{"compound": "Ni4 Ru1 Sc5", "space_group": "P4/mmm, #123", "method": "DFT (r2SCAN)", "imaginary part of the interband dielectric function at 0.5 eV": 60, "imaginary part of the interband dielectric function at 0.75 eV": 41, "imaginary part of the interband dielectric function at 1 eV": 24, "imaginary part of the interband dielectric function at 1.25 eV": 13, "imaginary part of the interband dielectric function at 1.5 eV": 9.5, "imaginary part of the interband dielectric function at 2 eV": 7.9}
{"compound": "NbV3Cr4", "space_group": "P4/mmm", "method": "DFT (r2SCAN)", "imaginary part of the interband dielectric function at 0.5 eV": 54, "imaginary part of the interband dielectric function at 0.75 eV": 17, "imaginary part of the interband dielectric function at 1 eV": 13, "imaginary part of the interband dielectric function at 1.25 eV": 11, "imaginary part of the interband dielectric function at 1.5 eV": 12, "imaginary part of the interband dielectric function at 2 eV": 24}
{"compound": "Cu1 La1 Pd1", "space_group": "P-6m2, #187", "method": "DFT (r2SCAN)", "imaginary part of the interband dielectric function at 0.5 eV": 46, "imaginary part of the interband dielectric function at 0.75 eV": 37, "imaginary part of the interband dielectric function at 1 eV": 39, "imaginary part of the interband dielectric function at 1.25 eV": 23, "imaginary part of the interband dielectric function at 1.5 eV": 16, "imaginary part of the interband dielectric function at 2 eV": 13}
{"compound": "As1 Ca2 Pd1", "space_group": "P2_1/m, #11", "method": "DFT (r2SCAN)", "imaginary part of the interband dielectric function at 0.5 eV": 15, "imaginary part of the interband dielectric function at 0.75 eV": 3.9, "imaginary part of the interband dielectric function at 1 eV": 3.6, "imaginary part of the interband dielectric function at 1.25 eV": 9.3, "imaginary part of the interband dielectric function at 1.5 eV": 10, "imaginary part of the interband dielectric function at 2 eV": 12}
{"compound": "Ga4 Sc3 Zn7", "space_group": "C2/m, #12", "method": "DFT (r2SCAN)", "imaginary part of the interband dielectric function at 0.5 eV": 54, "imaginary part of the interband dielectric function at 0.75 eV": 43, "imaginary part of the interband dielectric function at 1 eV": 40, "imaginary part of the interband dielectric function at 1.25 eV": 42, "imaginary part of the interband dielectric function at 1.5 eV": 34, "imaginary part of the interband dielectric function at 2 eV": 25}
{"compound": "Ga1 Hf1 Nb2", "space_group": "Cmcm, #63", "method": "DFT (r2SCAN)", "imaginary part of the interband dielectric function at 3 eV": 14, "imaginary part of the interband dielectric function at 5 eV": 12}
{"compound": "Al4 Pd2 Y3", "space_group": "C2/m, #12", "method": "DFT (r2SCAN)", "imaginary part of the interband dielectric function at 0.5 eV": 54, "imaginary part of the interband dielectric function at 0.75 eV": 47, "imaginary part of the interband dielectric function at 1 eV": 58, "imaginary part of the interband dielectric function at 1.25 eV": 40, "imaginary part of the interband dielectric function at 1.5 eV": 28, "imaginary part of the interband dielectric function at 2 eV": 14}
{"compound": "Se7 Y4", "space_group": "P-42m, #111", "method": "DFT (r2SCAN)", "imaginary part of the interband dielectric function at 0.5 eV": 1.8, "imaginary part of the interband dielectric function at 0.75 eV": 0.71, "imaginary part of the interband dielectric function at 1 eV": 0.38, "imaginary part of the interband dielectric function at 1.25 eV": 0.31, "imaginary part of the interband dielectric function at 1.5 eV": 0.43, "imaginary part of the interband dielectric function at 2 eV": 0.84}
{"compound": "Ag1 Ca5 Pd6", "space_group": "Immm, #71", "method": "DFT (r2SCAN)", "imaginary part of the interband dielectric function at 0.5 eV": 57, "imaginary part of the interband dielectric function at 0.75 eV": 43, "imaginary part of the interband dielectric function at 1 eV": 27, "imaginary part of the interband dielectric function at 1.25 eV": 18, "imaginary part of the interband dielectric function at 1.5 eV": 11, "imaginary part of the interband dielectric function at 2 eV": 8.6}
{"compound": "Mg4 Sc1 Zn5", "space_group": "P4/mmm, #123", "method": "DFT (r2SCAN)", "imaginary part of the interband dielectric function at 3 eV": 12, "imaginary part of the interband dielectric function at 5 eV": 2.5}
{"compound": "Ir1 Te4 Y5", "space_group": "I4/mmm, #139", "method": "r²SCAN+rVV10", "imaginary part of the interband dielectric function at 3 eV": 9.2, "imaginary part of the interband dielectric function at 5 eV": 10}
{"compound": "Al4 Ir1 Y1", "space_group": "Cmcm, #63", "method": "DFT (r2SCAN)", "imaginary part of the interband dielectric function at 3 eV": 16, "imaginary part of the interband dielectric function at 5 eV": 7.8}